First-principles data

β-Si3N4 (space group P6_3/m), Hf-on-Si substitution adjacent to interstitial O, charge -2, atom: N with 2 Si at 1.70 Å and 1 Hf at 2.03 Å, 2.0 Å from the defect by r2SCAN meta-GGA -> N Bader charge q (ground state) -2.13 e, N Bader charge variation ΔQ with respect to the perfect lattice 0.18 e
ZB InP, S-on-P substitution adjacent to an In-site vacancy, charge 0, spin 1, about Cs symmetry, nucleus: In with 4 P at 2.54 to 2.56 Å, 2.55 Å from the atom with the most spin, mean of 2 alike by DD-PBE0 on HSE06 geometries (remark: the ground state is unsure; the isotropic part lacks core polarization) -> A_iso(¹¹⁵In) -49.3 MHz, axial hyperfine parameter b for indium-115 (with A∥ = a + 2b) -1.07 MHz
amorphous TiB2 with one added Ga atom, largest-void insertion with ionic relaxation, mean of the per-site values by r2SCAN meta-GGA (remark: not checked against measurements; a learned potential made the glass; the glass settled further at some sites; an estimate, as the glass settled further at some sites) -> solution energy relative to bulk Ga 0.68 eV
amorphous LaAlO3, reaction Al-O + NH3 → Al-NH2 + H-O of one molecule with one Al-O bond, at one 1.78 Å bond picked for a low transition state and for a low product, with the attacked Al bonded to 4 O, and the leaving O to 3 Al and 1 La at angles of 91°, 92° and 175° to the bond by PBE0-D3(BJ) on r2SCAN+rVV10 geometries (remark: the same calculation in r2SCAN+rVV10 missed its lab check on reaction energies; a learned potential made the glass; other bonds change too; the search is unsure in glasses with a metal) -> ΔE_rxn (vs. free molecule + empty glass, negative = favourable) -0.27 eV
reaction Ir(C2H4)2(acac)* + H* → Ir(C2H4)2* + Hacac* on Ir(211) precovered with 5.5 H per nm², 1.82 nm² cell, Hacac: acetylacetone (enol), acac: acetylacetonate by harmonic transition-state theory on r2SCAN+rVV10//rev-vdW-DF2 (remark: the same calculation in rev-vdW-DF2 missed its lab check on clean surfaces' barriers; the barrier may be too low, as DFT didn't follow the whole path; DFT didn't follow the whole path; may be too fast, as any rise to the separated fragments isn't counted) -> log₁₀(k_1/s⁻¹), forward step, per site with θ = 1 for each adsorbed reactant, T = 200 °C 4.2, log₁₀(k_1/s⁻¹), forward step, per site with θ = 1 for each adsorbed reactant, T = 300 °C 5.8, log₁₀(k_1/s⁻¹), forward step, per site with θ = 1 for each adsorbed reactant, T = 400 °C 7.0
single Ag atom adsorbed on the Cu(111) surface at a biaxial tensile strain of 3% by r2SCAN+rVV10 (remark: this method missed its lab check on metal adatoms) -> adsorption energy relative to the free atom (negative = bound) -2.684 eV
uncovered (111) face of aluminum, band of the skeletal bend at CH bonded to two C (mixed with the bend of CH bonded to two C; the higher in wavenumber of 2 such; one mode per cell) at the reacting site after the step RuCp2 → Ru(C5H5)* + C5H5*, lateral cell size 1.1 nm² by DFT (PBEsol) (remark: not checked against measurements; the product may have lower forms) -> IR intensity per cell with the field normal to the surface 2.0 km/mol
Si0.5Ge0.5(100)-(2×1) with the single dangling bond of every dimer atom passivated by H, band of the rock of CH2 bonded to C and N (mixed with the rock of CH3 bonded to C; 2 modes per cell) at the reacting site after the step Si-H* + Hf(NEtMe)4 → Si-Hf(NEtMe)3* + HNEtMe, lateral cell size 1.2 nm² by r2SCAN+rVV10 (remark: one random arrangement of the alloy; the product may have lower forms) -> ω_harm (lowest mode of the band) 797 cm^-1, highest harmonic frequency in the band 809 cm^-1